Simulation summary

ZnAu3 (space group Pm-3m) / HSE06 / lowest zone-centre optic mode frequency (negative when imaginary): 67.60 cm⁻¹
Ir2SnPb3 (space group Pn-3m), +4.5% shear strain between [001] and [110] / PET-OMAD-S+D3(BJ) (machine-learned potential) (remark: without LO-TO splitting) / highest phonon wavenumber at q = 0 (without LO–TO splitting): 155 cm⁻¹
Ca3Mg3Ga2 (space group P-62m, No. 189) / PBEsol / formation energy per atom: -0.24 eV atom⁻¹
In4AlP4Bi (space group Imm2, No. 44) / PBEsol / mean density of states in a window of roughly ±0.2 eV centred on E_F: 0.066 states/eV per atom / Voigt–Reuss–Hill shear modulus: 23.12 GPa / VRH Young's modulus: 61.63 GPa / Hill-averaged Poisson ratio: 0.333 / longitudinal sound velocity v_l (polycrystalline): 4.230 km/s / transverse elastic wave velocity in the polycrystal: 2.118 km/s
Na2InBi (space group Cmcm, No. 63) / HISS (remark: doubtful) / mean density of states in a window of roughly ±0.2 eV centred on E_F: 0.410 states/eV per atom
MgSnP2O8 (space group C2/m, No. 12), (100)-plane biaxial strain: -1.5% / HSE06 / theoretical band gap E_g: 4.99 eV
TiFeCoIn (space group F-43m, No. 216) / r2SCAN / volumetric mass density: 8.487 g/cm³ / mean nearest-neighbour distance: 2.603 angstrom / unit-cell parameter a: 6.011 angstrom / average distance from the In site to its 8 nearest neighbors: 2.603 angstrom
Sr2ZnO3 (space group Immm, No. 71) / SevenNet-l3i5 (machine-learned potential) / formation energy per atom: -2.24 eV atom⁻¹
SrCaS2 (space group P4/mmm, No. 123), (001)-plane biaxial strain: +3% / PBEsol / strain energy E_s: 16.85 meV atom⁻¹ / average in-plane stress (tensile positive): 3.575 GPa
AlB2N3 (space group Imm2, No. 44), under uniaxial strain of -1% in the [010] direction / PET-OMAD-S (machine-learned potential) / strain energy E_s: 1.239 meV atom⁻¹ / σ (uniaxial, tension positive): -5.580 GPa
CaMo2O5 (space group P21/m) / r2SCAN+SOC / mean density of states in a window of roughly ±0.4 eV centred on E_F: 0.405 states/eV per atom
LiYCl4 (space group C2/m, No. 12), under uniaxial strain of +2% in the [010] direction / r2SCAN+D3(BJ) / theoretical band gap E_g: 4.16 eV